Simulation summary

At the DFT-LDA level, a sheet of NbMoSe4 shows a work function of 5.74 eV. At the PBE+D3(BJ) level, Al-site Cd in Al1 Li1 S2 [#156] (substituted fraction x = 1/9) shows a calculated widest gap near the Fermi level of 1.660 eV and a calculated gap between filled and empty levels of 0.000 eV. At the DFT (PBEsol) level, Al4 Ga1 In3 O12 [#146] shows a hole mass (harmonic mean over directions) of 2.527 m_e. At the DFT (PBEsol) level, a neutral Ge-on-Sn antisite defect in ordered Ge0.5Sn0.5O2 [#65] (simulation box of 24 atoms) shows a calculated widest gap near the Fermi level of 0.685 eV and a calculated gap between filled and empty levels of 0.685 eV. At the DFT-LDA level, a neutral As-on-In antisite (next to 2 As and 2 Sb) in In2AlGaAs3Sb [Pm] (32-atom cell, from the pure elements) shows a defect formation energy of 1.24 eV. According to DFT (PBE), Be2 Nb1 Si2 Y1 [#164] has an elastic constant C33 of 202.3 GPa and an elastic constant C44 of 118.9 GPa. In the lab, undoped WO3 (phase not stated) shows a band gap of 2.7 eV (indirect, approximate). According to DFT-LDA, a neutral O interstitial in WO3 [Pm-3m] (32-atom cell) (remark: doubtful: the moment doesn't fit the electron count, so bands are partly filled on this k-mesh) has a calculated widest gap near the Fermi level of 0.427 eV and a calculated gap between filled and empty levels of 0.000 eV. At the DFT (PBE) level, the (100) surface of GaAlN2 [Pmn21] (4.8 Å film) shows a surface energy of 2.00 J/m². According to DFT (PBEsol), the (110) Au1 Pt1 surface [#123] (9.9 Å slab) has a work function of 5.67 eV. According to DFT (PBEsol), a neutral Si vacancy defect (4-fold site) in ordered Ge0.5Si2.5N4 [#166] (simulation box of 28 atoms) (remark: doubtful) has a net spin moment of the cell of 0.340 μB and a largest spin moment on one atom of 0.186 μB. At the WC level, the (001) ordered Hf0.5Ti0.5O2 surface [#13] (10.1 Å slab) shows an ionization potential of 5.88 eV. In experiments on bulk Ga0.2In0.8P (alloy, F-43m), the band gap is 1.54 eV (single crystal, 300 K, direct, absorption). According to HSE06 hybrid DFT, the (11-20) surface of In4GaP5 [R3m] (8.3 Å film) has a calculated band gap of 1.99 eV. According to r2SCAN meta-GGA, the (10-10) surface of Mn3Pt [P63/mmc] (8.9 Å film) (remark: doubtful) has a density of states at the Fermi level of 0.728 states/eV per atom. At the MACE-MPA-0+D3(BJ) (machine-learned potential) level, Ag1 Br4 Sc1 [#10] shows a volume of 28.4 Å³ per atom. At the DFT (PBEsol) level, the (110) surface of rock-salt ScN [Fm-3m] (7.9 Å film) shows a mean distance to the nearest neighbour of 2.147 Å, a distance between the film's outermost nuclei of 6.149 Å and a shortest distance between two atoms of 2.117 Å. At the DFT (PBEsol) level, C3 Ge1 [#115] shows a volume of 8.5 Å³ per atom.